DFT results

* TiCo4Al3 (I4/mmm): SevenNet-l3i5 (machine-learned potential) (remark: without LO-TO splitting) ω_max(Γ) 330 cm^-1
* MgSc2HfO6 (P-6m2): SevenNet-l3i5 (machine-learned potential) (remark: without LO-TO splitting) ω_max(Γ) 713 cm^-1
* trigonal Ca3Au2Hg2Sb4 (P-3m1, #164): MACE-MPA-0 (machine-learned potential) (remark: without LO-TO splitting) ω_max(Γ) 158 cm^-1
* tetragonal ThFe2Si2 (I4/mmm, #139), uniaxial strain ε = -3.6% along [100]: PBEsol (remark: without LO-TO splitting) ω_max(Γ) 440 cm^-1